{"formula": "cubic BaF2", "sg": "Fm-3m", "xc": "PET-OMAD-S (machine-learned potential)", "compression modulus [GPa]": 63, "measured": "bulk modulus = 57 GPa (cubic, 293 K, polycrystal average from single-crystal data)"}